Calculated properties

BaSnS2 (space group P21/c), (010) surface, 6.0 Å film by HSE06@PBE => ionisation energy 4.3 eV
monoclinic B2NAs (space group C2/m), (010) slab, 4.0 Å film by r²SCAN (remark: doubtful: it includes the strain energy of another functional's geometry) => surface energy per unit area 1.3 J/m²
monoclinic ordered Mg0.25Zn0.5Cd0.25O (space group Pm) by WC => mean atomic volume 13 Å³/atom
GaAlN2 (space group P3m1), neutral Ga interstitial, 36-atom cell, from the pure elements by PET-OMat-S (machine-learned potential) => defect formation enthalpy ΔH_f 8.4 eV
CoNi2Si6 (space group P-3m1), (10-10) surface, 9.9 Å film by GGA-PBE => work function φ 4.8 eV
tetragonal InGa2Sb3 (space group I-4m2) by WC => computed HOMO-LUMO gap 0.000 eV
cubic ordered Al0.75In0.25N (space group Pm-3m) by GGA-PBEsol => mean atomic volume 10 Å³/atom
PtNiGe2, thin (010)-oriented layer, about 11 Å thick (on the ordered crystal's own axes), with Si for the outermost Ge by GGA-PBE => average nearest-neighbour interatomic distance 2.414 Å, vertical height h between the lowest and highest atoms 9.855 Å, nearest-neighbour separation between a substitutional atom and the host film 2.307 Å
monoclinic BiSbTe3 (space group P2/m), two-dimensional structure, 2 layers by HSE06@PBE => computed E_gap 0.8 eV
rhombohedral ordered Al0.25Ga0.75Sb0.25As0.75 (space group R3m) by r²SCAN => harmonic average of the effective mass of holes over crystal directions 0.124 m₀, Voigt–Reuss–Hill shear modulus 42.50 GPa, Young's modulus E in the Hill approximation 105.4 GPa, ΔH_mix relative to Al4SbAs3 (P-43m) and Ga4SbAs3 (P-43m) 2.826 meV atom⁻¹, VRH Poisson's ratio 0.240, H_V (empirical estimate) 6.418 GPa
trigonal In3Al3P3SbAs2 (space group P31m) by GGA-PBE => computed E_gap 0.3 eV
orthorhombic ordered In0.8Ga0.2As (space group Imm2) by MACE-MPA-0+D3(BJ) (machine-learned potential) => transverse acoustic velocity v_T in polycrystalline form 2.009 km/s, Debye temperature from elastic constants 222.2 K
4H-Ag (space group P6_3/mmc), (0001) slab, 7.1 Å film by LDA (VWN) => N(E) within ~0.2 eV of E_F 0.298 states/eV per atom
monoclinic ordered Ge2.5Si1.5C (space group Cm) by GGA-PBE => N(E) within ~0.4 eV of E_F 0.086 states/eV per atom, Voigt–Reuss–Hill shear modulus 66.25 GPa, Young's modulus E in the Hill approximation 158.7 GPa, VRH Poisson's ratio 0.198
monoclinic ordered Ga0.4Al0.6Sb (space group Cm), (11-20) slab, 8.7 Å film by vdW-DF-cx (remark: doubtful: it includes the strain energy of another functional's geometry) => surface energy per unit area 0.7 J/m²
Na3AlP2 (space group C2/c), neutral Al vacancy, 24-atom cell, from the pure elements by GGA-PBE (remark: doubtful: it includes the strain energy of another functional's geometry) => defect formation enthalpy ΔH_f 4.1 eV
ilmenite-type NaBiO3, (11-20) slab, 5.6 Å film by r²SCAN => electron affinity (EA) 5.5 eV
triclinic ordered Si1.25Ge1.75N4 (space group P1), neutral N vacancy (VN) (site 16 of 16), 28-atom cell by GGA-PBE (remark: doubtful) => total spin moment per cell 0.332 μB, max. atomic spin moment m_s 0.082 μB
tetragonal MnFePtCo (space group P4mm) by GGA-PBE => cell length a 2.915 Å, c 6.253 Å, crystal density 11.40 g/cc, average nearest-neighbour interatomic distance 2.534 Å, minimum interatomic distance 2.462 Å
tetragonal PbSnO2 (space group P4mm), two-dimensional structure, 3 layers by HSE06@PBE => computed direct gap E_g,dir 0.986 eV
triclinic In8O11N (space group P1), far pair by r²SCAN => total spin moment per cell 2 μB, max. atomic spin moment m_s 0.670 μB
hexagonal VMoN2 (space group P-6m2), (11-20) slab, 8.5 Å film by GGA-PBE => N(E) within ~0.2 eV of E_F 0.583 states/eV per atom
In6Se5S (space group Cm), sheet, 1 layer by r²SCAN+D3(BJ) (remark: doubtful) => harmonic average of the effective mass of holes over crystal directions 5.962 m₀
orthorhombic ordered Hf0.5Ti0.5GeSi (space group F222), (110) slab, 4.3 Å film by r²SCAN => work function φ 4.1 eV
Ru2TaNbO8 (space group Immm) by GGA-PBEsol => avg. distance from Ta to its 6 NNs 2.001 Å
M'-type YTaO4, P at the O position (PO) (4-fold site), 6.25% P by HSE06@PBE => computed HOMO-LUMO gap 1.625 eV, max. atomic spin moment m_s 0.206 μB
rhombohedral ordered Hf0.5Zr0.5 (space group R-3m), (10-10) slab, 5.5 Å film by GGA-PBE => work function φ 3.8 eV
triclinic PbSnSe2 (space group P1), neutral antisite Se on the Pb sublattice (SePb) (site 3 of 3), 24-atom cell by GGA-PBE => computed HOMO-LUMO gap 0.000 eV
tetragonal Sr2MgWO6, (100) slab, 8.3 Å film by GGA-PBEsol => computed direct gap E_g,dir 1.849 eV; vs measured: bulk Sr2MgWO6 (I4/m): optical gap = 3.6 eV (onset of absorption, approximate)
LiBC (space group P63/mmc), (11-20) surface, 6.9 Å film by LDA => electron affinity (EA) 3.7 eV
tetragonal SrTiO3 (space group P4/mmm), neutral Sr vacancy (VSr), under +1.5% of biaxial strain in the (001) plane, 30-atom cell by r²SCAN => max. atomic spin moment m_s 0.139 μB
monoclinic ordered In0.5Ga0.25Al0.25N (space group Pm) by GGA-PBE => cell length a 5.469 Å, cell parameter along the b axis 3.350 Å, c 5.865 Å